## Ca3Co4Ga4 (I-43m, cubic)
r²SCAN results
volume dependence of the magnetic moment, ∂ln m/∂ln V: 1.86
bulk modulus: 74.1 GPa

## MgCrPd14 (P4/mmm, tetragonal)
r²SCAN results
volume dependence of the magnetic moment, ∂ln m/∂ln V: 2.93
bulk modulus: 169 GPa

## MnFeGa (P63/mmc)
r²SCAN results
volume dependence of the magnetic moment, ∂ln m/∂ln V: 0.65
bulk modulus: 127 GPa

## MnPd6Au (P4/mmm)
r²SCAN results
volume dependence of the magnetic moment, ∂ln m/∂ln V: 0.36
bulk modulus: 168 GPa

## Y12MgFe6 (Im-3, cubic)
r²SCAN results
volume dependence of the magnetic moment, ∂ln m/∂ln V: 1.00
bulk modulus: 48.7 GPa

## Lu-123 (Ba2LuCu3O7)
r²SCAN results
volume dependence of the magnetic moment, ∂ln m/∂ln V: 0.04
bulk modulus: 120 GPa

## MnRuAs (P-62m, hexagonal)
r²SCAN results
volume dependence of the magnetic moment, ∂ln m/∂ln V: 0.26
bulk modulus: 170 GPa

## Y5Si2Te2 (Cmce)
r²SCAN+rVV10 results
volume dependence of the magnetic moment, ∂ln m/∂ln V: 0.82
bulk modulus: 63.4 GPa

## RhPd2Pt6 (C2/m, monoclinic)
r²SCAN results
volume dependence of the magnetic moment, ∂ln m/∂ln V: 6.94
bulk modulus: 230 GPa

## Co2PdPt2 (C2/m, monoclinic)
r²SCAN results
volume dependence of the magnetic moment, ∂ln m/∂ln V: 0.13
bulk modulus: 207 GPa

## Y3Co3Zn (Cmcm, orthorhombic)
r²SCAN results
volume dependence of the magnetic moment, ∂ln m/∂ln V: 1.50
bulk modulus: 82.9 GPa

## ScFe2SiC (Cmcm, orthorhombic)
r²SCAN results
volume dependence of the magnetic moment, ∂ln m/∂ln V: 2.05
bulk modulus: 154 GPa

## Cr5Ir (P4/mmm)
r²SCAN results
volume dependence of the magnetic moment, ∂ln m/∂ln V: 2.02
bulk modulus: 124 GPa

## ZrMnC (P-62m)
r²SCAN results
volume dependence of the magnetic moment, ∂ln m/∂ln V: 1.35
bulk modulus: 180 GPa

## LaSc4Mg5 (P4/mmm, tetragonal)
r²SCAN results
volume dependence of the magnetic moment, ∂ln m/∂ln V: 1.27
bulk modulus: 46.3 GPa

## VRh4Ge2 (R-3m)
r²SCAN results
volume dependence of the magnetic moment, ∂ln m/∂ln V: 0.90
bulk modulus: 201 GPa

## Ba2MgGa (Cmcm, orthorhombic)
r²SCAN results
volume dependence of the magnetic moment, ∂ln m/∂ln V: 1.69
bulk modulus: 23.3 GPa

## MnFe6Al3 (P21/m)
r²SCAN results
volume dependence of the magnetic moment, ∂ln m/∂ln V: 0.79
bulk modulus: 131 GPa

## LaMn2Ge2 (I4/mmm)
r²SCAN results
volume dependence of the magnetic moment, ∂ln m/∂ln V: 0.54
bulk modulus: 78.9 GPa

## GdCr2Al20 (Fd-3m)
r²SCAN results
volume dependence of the magnetic moment, ∂ln m/∂ln V: 1.13
bulk modulus: 93.6 GPa

## TiTaCrMn (F-43m, cubic)
r²SCAN results
volume dependence of the magnetic moment, ∂ln m/∂ln V: 3.24
bulk modulus: 173 GPa

## Cr2Pt9Ga (P4/mmm, tetragonal)
r²SCAN results
volume dependence of the magnetic moment, ∂ln m/∂ln V: 0.92
bulk modulus: 239 GPa

## FeNi3 (Imm2, orthorhombic)
r²SCAN results
volume dependence of the magnetic moment, ∂ln m/∂ln V: 0.60
bulk modulus: 204 GPa

## Ba3ScIr2O9 (P-3m1)
r²SCAN results
volume dependence of the magnetic moment, ∂ln m/∂ln V: 0.10
bulk modulus: 172 GPa

## B2 GdCu
r²SCAN results
volume dependence of the magnetic moment, ∂ln m/∂ln V: 0.06
bulk modulus: 71.2 GPa

## NbV3Mo (C2/m)
r²SCAN results
volume dependence of the magnetic moment, ∂ln m/∂ln V: 12.5
bulk modulus: 166 GPa

## TiNiGa (P-62m, hexagonal)
r²SCAN results
volume dependence of the magnetic moment, ∂ln m/∂ln V: -1.18
bulk modulus: 160 GPa

## Cr4Zn2CN (P-3m1, trigonal)
r²SCAN results
volume dependence of the magnetic moment, ∂ln m/∂ln V: 1.93
bulk modulus: 132 GPa

## Sc2MgZr5 (Amm2, orthorhombic)
r²SCAN results
volume dependence of the magnetic moment, ∂ln m/∂ln V: 4.19
bulk modulus: 75.8 GPa

## Ca2YZn (P4mm, tetragonal)
r²SCAN results
volume dependence of the magnetic moment, ∂ln m/∂ln V: 0.74
bulk modulus: 29.5 GPa

## Nb2Co3Si (P6_3/mmc, hexagonal)
r²SCAN results
volume dependence of the magnetic moment, ∂ln m/∂ln V: 30.7
bulk modulus: 211 GPa

## BaCuO2 (barium cuprate) (R-3m, rhombohedral)
r²SCAN results
volume dependence of the magnetic moment, ∂ln m/∂ln V: 0.12
bulk modulus: 49.8 GPa
measured: BaCuO2 (Im-3m): bulk modulus = 114 GPa